Q: What does r²SCAN+SOC give for BaCaZn2Ag2 (space group P-3m1)?
A: The average volume per atom is 25 Å3/atom.

Task: estimate the HSE06 result for AgBaSrZn (space group F-43m).
Answer: second-order elastic constant C44 14.30 GPa, Hill-averaged Poisson ratio 0.252, polycrystalline P-wave velocity 2.842 km s⁻¹, polycrystalline transverse sound velocity 1.636 km s⁻¹ and Debye temperature (elastic) 168.3 K

Task: estimate the r²SCAN result for BaMgTe₂ (space group Cmcm).
Answer: electron effective mass m* 0.41 m0

Task: estimate the PBEsol result for CuNiSn (space group P4₂/mmc).
Answer: lowest ω_opt(Γ) (< 0 if imaginary) 45.62 cm-1

Q: What does r²SCAN give for MnP-type PW (+4.5% isotropic strain within the (001) plane)?
A: The lowest ω_opt(Γ) (< 0 if imaginary) is 105.6 cm-1.

Task: estimate the PET-MAD-S 1.6 (machine-learned potential) result for SrAl4S7 (space group C2/c) (-2% uniaxial strain along [010]).
Answer: average volume per atom 24 Å3/atom

Q: What does r²SCAN+D3(BJ) give for CaO₆SZn₂ (space group R-3)?
A: The static k value is 11.

Q: What does PBEsol give for ordered KLiS₀.₅Se₀.₅ (space group P4mm) (remark: doubtful)?
A: The hole eff. mass (directional harmonic avg.) is 1.024 m0.

Q: What does MACE-MPA-0 (machine-learned potential) give for GeMnRhRu (space group F-43m)?
A: The formation enthalpy is -0.4 eV atom⁻¹.

Task: estimate the SCAN result for Pb₃SeSnTe₃ (space group P4/mmm) (+3% isotropic strain within the (001) plane).
Answer: energy relative to the unstrained structure 21.17 meV atom⁻¹ and mean in-plane normal stress in the tension-positive convention 3.175 GPa

Task: estimate the PBEsol result for SiO2 (space group P21) (at 4 GPa).
Answer: length of lattice vector a 4.615 Å, b 7.846 Å, c lattice constant 4.878 Å, crystal density 2.563 g/cm³, average nearest-neighbor distance ⟨dNN⟩ 1.609 Å and distance from silicon to the closest atom in its first coordination shell 1.601 Å
As measured, SiO2 (hexagonal quartz-like) at ambient pressure has a density of 2.65 g/cm³.

Task: estimate the PBEsol+DMFT result for GeNbPd (space group I4mm).
Answer: maximum PM-phase persistent d-shell moment 0.147 Bohr magnetons, largest instantaneous d-shell moment m_inst 1.747 Bohr magnetons and QP mass enhancement 1.103